At the PBE level, lonsdaleite Si (under uniaxial strain of +2.4% in the [1-100] direction, other dimensions fixed) shows a lowest optical phonon at the zone centre (negative if imaginary) of 102.7 cm⁻¹.

According to MACE-MPA-0 (machine-learned potential), AlB2-type HfB2 (+2.4% (0001) biaxial strain, out-of-plane dimension fixed) has a lowest optical phonon at the zone centre (negative if imaginary) of 353.2 cm⁻¹.